First-principles data

compound  space group  functional  L*  redness (a*)  b* value  CIE 1976 a,b chroma
Mo3Cr  Fm-3m  r2SCAN  82  -1  -1  1
orthorhombic B7 Tb3 W1  Cmcm, No. 63  r2SCAN  71  -1  1  2
LaPdAuIn  R3m  r2SCAN  72  8  10  13
monoclinic Au1 Sb2 Sc1  Cm, No. 8  r2SCAN  81  1  6  7
SrIrIn6  P4/mmm  r2SCAN  80  0.00  -3  3
tetragonal In4 Sc1  I4/m, No. 87  r2SCAN  87  -1  -2  2
monoclinic C2 Mn5  C2/c, No. 15  r2SCAN  77  0.00  4  4
hexagonal Ca2 Ge3 Zn1  P63/mmc, No. 194  r2SCAN  77  -3  1  3
orthorhombic Ca2 Ge1 Rh1  Amm2, No. 38  r2SCAN  80  -1  5  5
La2Rh3AgGe4  P-4m2  r2SCAN  73  5  4  6
hexagonal Fe2 Mg1  P63/mmc, No. 194  r2SCAN  80  1  1  1
orthorhombic Ga2 Hf1  Cmmm, No. 65  r2SCAN  79  1  -1  1